indium(III) phosphide, C(i) migration, path: the lowest for long-range travel, charge 0 by HSE06 (remark: a change of spin could lower the barrier; the same calculation in r2SCAN missed its lab check) => lowest eigenvalue of the saddle-point elastic dipole tensor relative to the orientation-averaged ground state (positive for lattice expansion) -5.3 eV, intermediate principal value of the saddle-point elastic dipole tensor relative to the orientation-averaged ground state (positive = expansive) -2.1 eV, ΔP_max, largest principal elastic dipole of the transition state after subtracting the orientation-averaged ground-state dipole (positive for dilatation of the crystal) 5.3 eV
non-crystalline In–Ga–Zn oxide with [In]:[Ga]:[Zn] = 3:1:1, O atom (bonded to 3 In and 1 Zn; 3.78 Å from the defect) at interstitial H (charge +1; as a hydroxyl; nearest metals In at 2.6 Å, Ga at 2.7 Å, In at 2.7 Å, In at 2.9 Å and In at 3.0 Å) by r2SCAN (remark: such values missed their lab check; a learned potential made the glass) => NQCC C_Q for ¹⁷O 2.40 MHz, electric field gradient asymmetry parameter 0.42
AlN(0001), with three F for every four top Al atoms, surface Al atom (bonded to 3 N, and to S of the adsorbate; 1.8 Å below the adsorbate-free surface's top heavy atom) beside intact adsorbed EtSH, coverage 1.00 per nm² by r2SCAN+rVV10 (remark: the slab has an unscreened polarization field; a bond of the surface opens) => minimum Al–N bond length 1.87 angstrom, maximum Al–N bond length 1.89 angstrom, distance from surface Al to the bonded S atom of the adsorbate 2.39 angstrom
zirconium grain-boundary diffusion along the CSL Σ5 (210)[001] symmetric tilt boundary in face-centred cubic aluminum by PBEsol (remark: the same calculation in r2SCAN missed its lab check) => Arrhenius activation energy for diffusion along [001], including any point-defect formation term 1.29 eV, Arrhenius activation energy for diffusion along [1-20], including any point-defect formation term 1.54 eV
m-zirconium oxide, point defect C(i), net spin moment: 0 μB for charge +4, 1 μB for charge +3, metastable defect configuration for charge +3 by DD-r2SCAN (remark: one charge is never the lowest (negative U); the host also self-traps holes; such values missed their lab check) => vertical luminescence energy for valence-band hole capture, initial defect charge +3 1.25 eV, vertical absorption energy for exciting a valence band electron to the defect at charge +4 5.05 eV
gallium(III) nitride, Mn(Ga)-V(N) associate, charge +2, spin 3/2, about Cs symmetry, nucleus: Ga with 4 N at 1.94 to 1.98 Å, 3.27 Å from the atom with the most spin by PBEsol on HSE06 geometries (remark: may be spin-contaminated) => CQ(⁶⁹Ga) 7.46 MHz, site spin magnetisation (Voronoi-cell integration) 0.010 electrons
polar orthorhombic HfO2 (space group Pca2_1) with 6.25% of the cations replaced by Al and 3.12% by Mo, zero stress, single Hf29Al2MoO64 SQS cell, homogeneous polarization switching with polar and spacer layers interchanged by PBEsol (remark: not checked against measurements) => barrier height for polarization switching 47.7 meV per formula unit, total energy change on polarization reversal with the dopant configuration frozen 10.5 meV per formula unit, half of the polarisation reversal 2P_s along the c-axis 46.6 μC/cm²
cuprite dicopper oxide, Ni(i) migration, path: the lowest for long-range travel, charge +1 by HSE06 (remark: a rival form or path lies close; the supercell may bias an open shell's anisotropy; not checked against measurements) => lowest eigenvalue of the saddle-point elastic dipole tensor relative to the orientation-averaged ground state (positive for lattice expansion) -6.7 eV, intermediate principal value of the saddle-point elastic dipole tensor relative to the orientation-averaged ground state (positive = expansive) -4.1 eV, ΔP_max, largest principal elastic dipole of the transition state after subtracting the orientation-averaged ground-state dipole (positive for dilatation of the crystal) -3.8 eV
non-crystalline SiCN hydrogenated to 21 at.% H (cell formula Si46N32C26H28), one Xe atom, at one cell's bottleneck, in a ring of 11 Si, 4 C and 7 N atoms, centred 1.66 Å from the nearest atom of the undisturbed glass, closest contact Xe to H 2.37 Å, at the transition state by r2SCAN+rVV10 (remark: the glass is a bond-switching model; counted from a lower form of the glass) => highest harmonic eigenfrequency of the guest with the glass immobilised 180 1/cm, 2nd highest harmonic vibrational wavenumber of the guest in the rigid glass 140 1/cm
reaction between HCl and Al(OH)2(NHAlF2(H2O))(H2O) in water yielding Al(OH)2(NH2)(H2O) and AlF2Cl(H2O), un-ionized molecules at 1 M in pure water, without explicit solvation by LC-ωPBE-D3(BJ)/SMD//B3LYP-D4 (remark: checked against only a few measurements) => ΔG_rxn at 25 °C -57.3 kJ mol⁻¹
a-In-Sn-O (In:Sn = 5:1) containing an H_i defect, realization no. 4 of the 155-atom cell by r2SCAN + transition-state theory (remark: a learned potential made the glass; the activation energy is too high, to judge by measurements on In-Ga-Zn oxides) => Arrhenius activation energy of the defect diffusivity (q = +1, 100–400 °C) 1.47 eV, log10 D0 (cm²/s), q = +1, 100–400 °C -1.4
antimony tritelluride, recoil event initiated on the tellurium sublattice, tetradymite, 3 × Sb coordination, 140-atom box at 0 K, r2SCAN+rVV10 equilibrium lattice, recoil about 3° off [0001] and 53° off a bond, impact parameter 2.3 Å to the Te atom 3.8 Å downstream by r2SCAN molecular dynamics => maximum kinetic energy of any atom other than the PKA at a recoil energy of 6.91 eV 0.7 eV, maximum kinetic energy of any atom other than the PKA at a recoil energy of 8.29 eV 0.7 eV, maximum kinetic energy of any atom other than the PKA at a recoil energy of 9.95 eV 0.8 eV, maximum kinetic energy of any atom other than the PKA at a recoil energy of 10.9 eV 0.8 eV, maximum kinetic energy of any atom other than the PKA at a recoil energy of 11.9 eV 1.0 eV
bixbyite indium sesquioxide (Ia-3, No. 206), point defect Mn(In), In site type: 6 × O at mean 2.19 Å, spin polarization 3 μB at q = +1 and 4 μB at q = 0, metastable minimum used for q = +1 by DD-r2SCAN + one-dimensional multiphonon theory with HSE06 coupling (remark: the host also self-traps holes; such values missed their lab check badly, and real capture can be far faster) => direct multiphonon hole capture cross-section at 300 K, charge state 0 5.9e-17 cm²
F-43m InP containing 3.1×10²⁰ cm⁻³ of N_P defects (1.56% of P sites), neutral dopants in a periodic supercell, lattice constants fixed at the undoped r2SCAN+rVV10 values, without SOC by TASK on r2SCAN geometries (remark: not checked against measurements) => ratio of free-carrier concentration in the host bands to dopant concentration 0.00
In-Ga-O in the amorphous phase (In:Ga at. ratio 2:1), In atom (neighbours O at 2.11, 2.15, 2.19, 2.19 and 2.26 Å; H at 1.88 Å; nearest metal Ga at 3.05 Å; 1.88 Å from the defect) at an O vacancy holding one H (charge -1; as H on metal; the missing O was bonded to 4 In; nearest metals In at 2.1 Å, In at 2.2 Å, In at 2.3 Å, In at 2.4 Å and Ga at 2.7 Å) by LAK on r2SCAN geometries (remark: such values missed their lab check, which had only other elements; a learned potential made the glass; it may ionize in a larger cell; metals trap two of the electrons, and in HSE06 such forms are almost never as stable as charge +1) => ¹¹⁵In quadrupolar coupling constant C_Q -79 MHz, electric field gradient asymmetry parameter 0.16
the reaction AlCpI2* → AlCpI* + I* on Al-terminated Ni2Al3(10-11) by rev-vdW-DF2 (remark: this method missed its lab check) => ETS relative to the gas-phase reactant -2.71 eV
the reaction Al(N(CH3)2)2(EtCp)* → Al(N(CH3)2)(EtCp)* + N(CH3)2* on Al-terminated NiAl(100) by harmonic transition-state theory on r2SCAN+rVV10//rev-vdW-DF2 (remark: the same calculation in rev-vdW-DF2 missed its lab check on barriers) => base-10 logarithm of the reactive sticking coefficient at 300 °C 0.0
α-cristobalite SiO2(101) with 4.9 single silanols per nm², C atom (in C4H11N2Sb; bonded to 3 H and N; C-N 1.45 Å) of the adsorbed product of the step O-Sb(NMe2)2* + H → O-Sb(NMe2)(NMeCH2)* + H2 (earlier: Sb(NMe2)3 binds at O-H and loses NMe2 as HNMe2), coverage 0.61 per nm² by HSE06 ΔSCF on r2SCAN+rVV10 geometries (remark: its lab check passed, but had no case like this; the product may have lower forms; less sure, as electrons probably drifted into a level that the hole pulls down) => C 1s core ionization energy (relative to the vacuum level of the surface with no adsorbate, calibrated using one experimental peak) 291.82 eV
Si(110):H (1 H per top Si), etch step (*Si)(*SiH)2SiH + I(g) → (*Si)(*SiH)2Si• + HI(g) (I• taking H), 1.25 nm² supercell by HSE06-D3(BJ)//r2SCAN+rVV10 (remark: not checked against measurements; without the halogen atom's spin-orbit coupling) => adsorption energy of the pre-reaction complex (negative if exothermic) -0.55 eV, reaction energy ΔEr (free reactants → free products) 0.03 eV
cyclo[CH2CH2CH2CHCH](ads) on HfN(100), Hf/N-terminated by detailed balance with unit sticking on optB88-vdW//rev-vdW-DF2 (remark: the same calculation in rev-vdW-DF2 missed its lab check on binding energies) => desorption rate constant at 200 °C, log10(k/s⁻¹) 3.5, desorption rate constant at 300 °C, log10(k/s⁻¹) 6.0, desorption rate constant at 400 °C, log10(k/s⁻¹) 7.7
5-atom Fe cluster on TiN(111) capped by 1 ML O occupying the N sites of the following layer, lowest-energy structure found, unreacted with the surface by RPBE (remark: the same calculation in r2SCAN+rVV10 missed its lab check; a larger cell may hold a lower, longer shape; an idealized termination) => average adatom–adatom binding energy per atom of the cluster, isolated-adatom reference (positive = attractive) 0.28 eV, dissociation energy for loss of one atom as an isolated adatom 0.51 eV, energy per atom above the bulk-metal reference 1.69 eV, cohesive energy per atom of the adsorbed cluster, including its bonding to the surface, vs. free atoms (positive = bound) 2.58 eV
zinc-blende GaAs (F-43m), O on As's site next to Sn on Ga's site, in its lowest form at each charge by r2SCAN (remark: the pair may not be bound) => V_rel (q = +2, EF = VBM) 0.8 Å^3, relaxation volume in charge state +2 with the Fermi level at the conduction band minimum 36.3 Å^3, lower bound over defect orientations of the formation energy change per unit tensile biaxial strain in the (001) plane, charge +2, Fermi level at VBM -7 meV/%, max. slope of formation energy vs. (001) biaxial tensile strain across orientational variants of the defect, q = +2, EF = VBM 2 meV/%, dE_f/dε for uniaxial stress ∥ [110] (ε > 0 in tension, q = +2, EF = E_VBM, min. over orientations) -37 meV/%, strain coefficient of the formation energy (tension positive) for uniaxial loading along [110] with free lateral relaxation, most positive over orientations, charge +2, Fermi level at EV 35 meV/%
Si0.5Ge0.5(100), with OH on each dimer's Si and H on its Ge, on alternate sides of the row, recoil ejection of GeH from the surface, kick along the outward normal to the group GeH as a whole, which has 3 Ge-Si bonds to the surface and whose Ge lies 2.14 Å below the highest atom, 1.22 nm² cell at 0 K by RPBE on r2SCAN geometries (remark: not checked against measurements) => single-point removal energy of neutral GeH with no geometry optimization 5.36 eV
silicon carbide (P63mc, No. 186), recoil event initiated on the silicon sublattice, 4H polytype, single trajectory of a 61.6 eV PKA on one of the inequivalent sites, coordinated by 4 C, 192-atom supercell at 0 K, recoil direction about 3° from [0001] and 3° from the direction to a bonded neighbor, impact parameter 0.1 Å with the C atom 1.9 Å ahead by r2SCAN (remark: not checked against measurements) => stored defect energy after relaxation 5.95 eV